Within r2SCAN+rVV10, monoclinic C₈H₁₂BrN₃O₃S (P2₁) is found to have a m*_h,a of 2.2 m_0 and a m_h* (⊥ ab plane) of 18 m_0. Within DFT (r2SCAN), tetragonal SnGa₄Au₃La₂ (P4̄m2) is found to have an optical reflectivity R at 450 nm of 55 %, an optical reflectivity R at 550 nm of 56 %, an optical reflectivity R at 633 nm of 58 % and an optical reflectivity R at 650 nm of 58 %. CuMgP2O7 (P-1) was studied in DFT (r2SCAN), where its d ln M/d ln V equals -0.08 and its bulk modulus −V(∂P/∂V) equals 48.4 GPa. triclinic KSb₂Se₄ (P1̄) was studied in r2SCAN+rVV10 shifted to the HSE06 gap, where its refractive index at 589 nm for light polarized at 10° to a equals 3.54, its 589 nm refractive index for polarization 36° off the c-axis equals 4.03 and its refractive index n at 33° from [010] (λ = 589 nm) equals 4.64. Within hybrid DFT (HSE06), orthorhombic CoCuF₄ (Cmmm) is found to have a theoretical direct band gap of 3.67 eV. Within DFT (r2SCAN), monoclinic Ba₃As₂P₄O₁₆ (C2/c) is found to have a number of 5p electrons per barium atom in filled states of 5.9, a normalized first moment of the occupied Ba 5p projected density of states about the VBM of -10.00 eV, a number of 4s electrons per arsenic atom in filled states of 1.5, a normalized first moment of the occupied As 4s projected density of states about the VBM of -7.17 eV, a number of 4p electrons per arsenic atom in filled states of 1.6 and a normalized first moment of the occupied As 4p projected density of states about the VBM of -4.30 eV. orthorhombic PtPd₃Mo₂ (Pmm2) was studied in DFT (r2SCAN), where its color coordinate L* equals 82, its a* equals 1, its CIELAB b* equals -4 and its chroma C* equals 4. trigonal ZrU₂Li₆N₆ (P3̄1m) was studied in DFT (r2SCAN), where its PDOS(E_F) of uranium 6d orbitals per eV per atom of U equals 0.14, its PDOS(E_F) of uranium 5f orbitals per eV per atom of U equals 2.22, its PDOS(E_F) of zirconium 4d orbitals per eV per atom of Zr equals 0.56 and its PDOS(E_F) of nitrogen 2p orbitals per eV per atom of N equals 0.037. Within DFT (r2SCAN), the 119Sn Mössbauer spectrum of monoclinic SnF₂ is found to have a mean isomer shift δ with respect to CaSnO₃ or SnO₂ of 3.52 mm/s. tetragonal AlLuO₃ (I4/mcm) was studied in DFT (r2SCAN), where its minimum Al–O interatomic distance equals 1.84 Å and its minimum Lu–O interatomic distance equals 2.28 Å. tetragonal Al₆WTa (P4/mmm) was studied in DFT (r2SCAN), where its D(E_F) equals 0.40 per eV per atom. Within DFT (r2SCAN), tetragonal AuRb₃H₆ (I4/mmm) is found to have an avg. Bader vol. (Rb) of 30.6 Å^3, an avg. Bader vol. (Au) of 31.8 Å^3 and an avg. Bader vol. (H) of 13.2 Å^3. Within r2SCAN+rVV10, monoclinic PaTlCs₂S₄ (P2/m) is found to have a ratio of bulk modulus to shear modulus of 1.86, a longitudinal sound velocity of 3.27 km s⁻¹, a shear sound velocity of 1.83 km s⁻¹, a Debye sound velocity v_D of 2.04 km s⁻¹, a Debye characteristic temperature of 191 K and a minimum lattice thermal conductivity κ_min of 0.38 W m⁻¹ K⁻¹. rhombohedral Sr₂SbI (R3̄m) was studied in r2SCAN+rVV10 shifted to the HSE06 gap, where its theoretical absorption onset energy minus bandgap equals 0.30 eV, its E_onset (direct absorption, α = 10/μm) equals 2.34 eV, its coefficient of direct absorption for 589 nm light equals 3.6 per μm and its ideal solar cell efficiency η (thickness L = 0.5 μm, direct absorption) equals 18.2 %. Within r2SCAN+U, monoclinic FeAgGe₂O₆ (C2/c) is found to have a distance to the convex hull of 28 meV/atom and a ρ of 5.56 g/cm3. rhombohedral La₈As₃PS₄ (R3̄m) was studied in r2SCAN+rVV10, where its bulk modulus K equals 79 GPa. orthorhombic VOCl₃ (Pnma) was studied in r2SCAN+rVV10 shifted to the HSE06 gap, where its refractive index n_a at 589 nm equals 1.94, its index of refraction along b at a wavelength of 589 nm equals 2.03 and its real part of the refractive index for E ∥ c at 589 nm equals 2.02. orthorhombic PbK₂I₄ (Cmmm) was studied in hybrid DFT (HSE06), where its theoretical direct band gap equals 3.89 eV, its theoretical fundamental gap including spin–orbit effects equals 3.01 eV and its theoretical minimum direct band gap with spin-orbit coupling equals 3.19 eV. tetragonal CuPd₄Sr₂P₃ (P4̄m2) was studied in DFT (r2SCAN), where its rigidity modulus equals 32.8 GPa, its tensile modulus equals 89.3 GPa, its lateral contraction ratio ν equals 0.36, its ρ equals 7.00 g/cm3, its bulk modulus −V(∂P/∂V) equals 107 GPa and its universal anisotropy equals 0.45. LaYCu2Bi4 (P4mm) was studied in r2SCAN+rVV10, where its main component V_zz of the EFG tensor at Cu equals 0.24 ×10²¹ V/m², its electric field gradient asymmetry η at the copper nucleus equals 1, its magnitude of C_Q(Cu) equals 1.29 MHz and its highest pure quadrupole resonance frequency of copper equals 0.747 MHz. orthorhombic In₃Ni₃Y₂La (Amm2) was studied in DFT (r2SCAN), where its energy width ΔE of the hyperbolic window equals 0.00 eV and its interband ε_2 averaged over 800–2500 nm equals 30. Within hybrid DFT (HSE06), triclinic C₂₂H₁₃ClN₂ (P1̄) is found to have a theoretical direct band gap of 2.78 eV and a theoretical fundamental gap including spin–orbit effects of 2.75 eV. Within r2SCAN+rVV10, orthorhombic Bi₂ZnCaNa₂ (Pmc2₁) is found to have a DOS(E_F) (with SOC) of 0.005 per eV per atom. orthorhombic RhCo₂S₄ (Imma) was studied in r2SCAN shifted to the HSE06 gap, where its zero-frequency electronic refractive index equals 3.98, its electronic dielectric constant equals 15.8, its real refractive index (589 nm) equals 3.49, its zero-frequency electronic birefringence Δn(0) equals 0.155, its optical anisotropy Δn (589 nm) equals 0.929 and its E_onset (direct absorption, α = 1/μm) equals 1.51 eV. Within DFT (r2SCAN), BaPdGa2Ge (I4mm) is found to have a D(E_F) of 0.40 per eV per atom. Ti2Ni9Si (P4/mmm) was studied in DFT (r2SCAN), where its avg. Bader vol. (Ti) equals 8.8 Å^3, its avg. Bader vol. (Ni) equals 11.6 Å^3 and its avg. Bader vol. (Si) equals 11.0 Å^3. Within DFT (r2SCAN), tetragonal TiAg₄S₅ (I4) is found to have an energy spacing of the two uppermost valence bands of 0.22 eV. Hf4CoP (P4/mcc) was studied in DFT (r2SCAN), where its number of 5d electrons per hafnium atom in filled states equals 3.1, its centroid of the occupied Hf 5d PDOS (E_F = 0) equals -1.91 eV, its number of 3d electrons per cobalt atom in filled states equals 7.9, its centroid of the occupied Co 3d PDOS (E_F = 0) equals -1.92 eV, its number of 3p electrons per phosphorus atom in filled states equals 3.6 and its centroid of the occupied P 3p PDOS (E_F = 0) equals -4.44 eV. Ba2Zn15Al2 (R-3m) was studied in DFT (r2SCAN), where its small-sphere absorption in water over the 400–700 nm range equals 8.2 μm²/μm³ and its small-sphere absorption in water over the 700–1350 nm range equals 2.7 μm²/μm³. rhombohedral AgLaSe₂ (R3̄m) was studied in r2SCAN+rVV10, where its electron effective mass equals 1.10 m_0. monoclinic SiP₂O₇ was studied in DFT (r2SCAN), where its elastic modulus c11 equals 173 GPa, its elastic modulus c12 equals 38.5 GPa, its elastic modulus c13 equals -21.8 GPa, its elastic modulus c22 equals 137 GPa, its elastic modulus c23 equals 36.3 GPa and its elastic modulus c33 equals 202 GPa. tetragonal Pd₄ZrHf₂Sb₄ (I4̄2m) was studied in DFT (r2SCAN), where its elastic modulus c11 equals 162 GPa, its elastic modulus c12 equals 91.4 GPa, its elastic modulus c13 equals 88.9 GPa, its elastic modulus c33 equals 162 GPa, its elastic modulus c44 equals 53.1 GPa and its elastic modulus c66 equals 58.5 GPa.